DFT results

We ran optB88-vdW on WZrTe4 (space group P-6m2) (on the lattice of WMoTe4) and found that its computed band gap is 0.00 eV.